With DFT-r2SCAN, we obtain for the (0001) Ni3Ti-type HfPd3 surface (slab thickness = 11.6 Å) a computed E_g of 0.00 eV.
Calculations on a neutral Al-on-Y antisite (AlY) in YAlO3 in Imma, No. 74 (vs. pure elements, 40 atoms/cell) with DFT-PBEsol yield a defect formation enthalpy ΔH_f of 3.63 eV.
Calculations on a sheet of AlIn4GaTe3Se3 with PET-OMat-S (machine-learned potential) yield an E_mix (reference: In5GaTe3Se3 and Al5GaTe3Se3 sheets of the same type) of -2.509 meV atom⁻¹.
With DFT-PBE, we obtain for ordered NiHf0.5Ti0.5O3 in R3, No. 146 a bulk elastic modulus of 165 GPa.
Calculations on Al2Ge2O7 in C2/c, No. 15 with PBE0@PBE yield a computed E_g of 6.26 eV.
With DFT-PBEsol, we obtain for the (10-10) Ba2TiNbS6 surface in P-3m1, No. 164 (slab thickness = 5.8 Å) a work function φ of 3.74 eV.
Calculations on a free-standing 2D crystal of Sb2SeTe2 in R3m, No. 160 (number of layers: 1) with DFT (LDA) (remark: doubtful) yield a conduction band minimum below the vacuum level of 4.89 eV.
Calculations on Sn-site Sb (SbSn) (site 3 of 3) in HfSn3S8 in Cm, No. 8 (1 of 6 replaced) with r²SCAN+D3(BJ) (remark: doubtful: the moment doesn't fit the electron count, so bands are partly filled on this k-mesh) yield a total spin magnetic moment of the cell of 0.556 μB and a highest spin moment of any atom of 0.087 μB.
Calculations on Sb substituting for Zn (site 2 of 2) in CdHgZn2S4 in P3m1 (1 in 8) with DFT-r2SCAN yield a computed maximum gap around the Fermi energy of 0.776 eV and a computed HOMO-LUMO gap of 0.000 eV.
With DFT-PBEsol, we obtain for CdNi2O4 in Fd-3m a magnetic moment per atom of 0.28 μB per atom.
Calculations on the (001) surface of B19 WIr in Pmma (9.7 Å film) with DFT-r2SCAN yield a mean density of states in a window of roughly ±0.2 eV centred on E_F of 0.823 states/eV per atom.
With DFT-PBE, we obtain for the (10-10) Ni2In3 surface in P-3m1, No. 164 (slab thickness = 11.3 Å) (remark: doubtful: it includes the strain energy of another functional's geometry) a surface formation energy of 1.15 J m⁻².
Calculations on NbSeTe in P-3m1, No. 164 with PBE+D3(BJ) yield a mean density of states in a window of roughly ±0.2 eV centred on E_F of 0.994 states/eV per atom.
With DFT (LDA), we obtain for CsAlS2 in Fd-3m, No. 227 a computed E_g of 1.84 eV.
With DFT-PBEsol, we obtain for a neutral Hf-on-Ti antisite (HfTi) (site 2 of 2) in ordered Hf0.25Zr0.25Ti0.5Se2 in Pm, No. 6 (vs. pure elements, 24 atoms/cell) (remark: doubtful: it includes the strain energy of another functional's geometry) a defect formation enthalpy ΔH_f of -0.90 eV.
Calculations on the (11-20) ordered Cd0.5Zn0.5S0.75Te0.25 surface in P3m1, No. 156 (slab thickness = 10.1 Å) with DFT-r2SCAN yield a valence band maximum below the vacuum level of 5.35 eV.